Task: estimate the ωB97M-V//ωB97X-D3(BJ) result for the gas-phase dissociative ionization e⁻ + BMe2(NCO) → BMe(NCO)⁺ + CH3 + 2 e⁻ (remark: not checked against measurements).
Answer: thermochemical threshold at 0 K 10.53 eV

Task: estimate the PBE0-D3(BJ)//ωB97X-D3(BJ) result for the reaction CH<sub>2</sub>FI(g) + e⁻ → CHFI⁺(g) + H(g) + 2e⁻.
Answer: thermochemical threshold at 0 K 12.20 eV